DFT results

When beta-MgMoO4 in C2/m is calculated with r²SCAN, the ρ is 3.81 g cm⁻³, the decomposition energy (negative if stable) is -46 meV per atom and the cohesive energy per atom is 5.61 eV/atom.